With rVV10, we obtain for CaThBr6 in C2/m a bulk modulus B_0 of 19 GPa. With rev-vdW-DF2, we obtain for Sr3CdS4 in Pm-3m a bulk modulus B_0 of 54 GPa. Calculations on Cd2ZnSeTe2 in C222 with PET-OMAD-S (machine-learned potential) yield a bulk modulus B_0 of 52 GPa. Calculations on Zn4Se2STe in Cm with PET-MAD-S 1.6 (machine-learned potential) yield a bulk modulus B_0 of 59 GPa. Calculations on BaMgAuAg in R3m with MACE-MPA-0 (machine-learned potential) yield a bulk modulus B_0 of 31 GPa. Calculations on Sc3PdAg2 in P4/mmm with PBEsol yield a bulk modulus B_0 of 101 GPa. With PET-OMat-S (machine-learned potential), we obtain for TiNiSi4 in R-3m a bulk modulus B_0 of 122 GPa. Calculations on MgCd4Te5 in I-4m2 with PBEsol yield a bulk modulus B_0 of 40 GPa. Calculations on YAgOTe in R-3m with PBEsol yield a bulk modulus B_0 of 87 GPa. Calculations on TiPd2Sn in P4/mmm with PET-OMAD-S (machine-learned potential) yield a bulk modulus B_0 of 140 GPa. With PBEsol, we obtain for SrCaRhGa in R3m a bulk modulus B_0 of 30 GPa. With r2SCAN, we obtain for RhAsTe in Pmn2_1 a bulk modulus B_0 of 124 GPa. Calculations on Sr2Cu2CdO2Se2 in I4/mmm with HSE06 yield a bulk modulus B_0 of 71 GPa. With PET-OMAD-S (machine-learned potential), we obtain for Ti4Pt4SnSi3 in P-43m a bulk modulus B_0 of 163 GPa. With PET-OMat-S (machine-learned potential), we obtain for Sr2MnCdO2Se2 in Cm a bulk modulus B_0 of 51 GPa. Calculations on KInS2 in R3m with r2SCAN yield a bulk modulus B_0 of 50 GPa. With PBEsol, we obtain for CoAg7 in I4/mmm (remark: not the ground state) a bulk modulus B_0 of 124 GPa. Calculations on Ba5CaGa2O2 in I4/mmm with SevenNet-l3i5 (machine-learned potential) yield a bulk modulus B_0 of 31 GPa. With PBEsol, we obtain for BeHg3SeTe3 in R3m a bulk modulus B_0 of 47 GPa. Calculations on SrZn2Al2 in P4/mmm with HSE06 yield a bulk modulus B_0 of 57 GPa. Calculations on BaSrS2O8 in P-3m1 with PBEsol yield a bulk modulus B_0 of 52 GPa. With PBEsol, we obtain for Pb2Si3 in R-3m a bulk modulus B_0 of 52 GPa. Calculations on Ca6SeS4 in C2/m with MACE-MPA-0+D3(BJ) (machine-learned potential) yield a bulk modulus B_0 of 49 GPa. With PET-OMat-S (machine-learned potential), we obtain for LaLiZn2Al in Imm2 a bulk modulus B_0 of 49 GPa.